DFT results

Formula; System; Functional; Remark; Result
near-interface dangling-bond defect on a Si atom bonded to three O atoms, in SiO₂ on (001) silicon (model 2); 2.6 Å into the amorphous SiO2 from interface 1, total charge 0, reaction: Si• + NH3 → Si-NH2 + H; hybrid DFT (HSE06); "one path at one site in one model; the released atom ends up bonded, not free; an end point may not be fully relaxed; a higher saddle may be missing; more than one step, with one saddle converged; not checked against measurements"; ETS − EIS 0.53 eV
a C dangling bond (backed by three C, a C on a Si site of the top layer) near the interface of SiO2 on the polar faces of 4H-SiC (model 4); 0.9 Å into the 4H-SiC from interface 1, the Si face, (0001), of 4H-SiC against SiO2, total charge 0, reaction: C• + H2S → C-SH + H; r2SCAN+rVV10; "one path at one site in one model; the released atom ends up bonded, not free; not checked against measurements"; "ETS − EIS 1.00 eV; Ea,rev 2.27 eV; energy of reaction (final minus initial state) -1.27 eV"
missing O atom near the interface of amorphous SiO₂ with amorphous InGaZnO₄; 6.4 Å into the amorphous InGaZnO4 from interface 1, total charge +2, reaction: H in the O vacancy + H on a nearby anion → the vacancy + H2; DFT (r2SCAN); "one path at one site in one model; the reactants have a lower arrangement; not checked against measurements"; "ETS − EIS 0.91 eV; energy of reaction (final minus initial state) 0.52 eV"
a Si dangling bond (backed by three O) near the interface of nitrided SiO2 on Si0.75Ge0.25(110) strained to Si; 6.1 Å into the amorphous SiO2 from interface 1, total charge 0, reaction: Si• + H2 → Si-H + H; hybrid DFT (HSE06); "one path at one site in one model; this method missed its lab check"; "ETS − EIS 0.46 eV; Ea,rev 0.13 eV; energy of reaction (final minus initial state) 0.33 eV"